DFT results

We ran PBEsol on K2Ta2Se3S [P3m1] and found that its mean electron effective mass is 0.69 electron masses.
We ran PBEsol on wurtzite MgSe (uniaxial [11-20] strain of -1.5%) and found that its mean electron effective mass is 0.19 electron masses.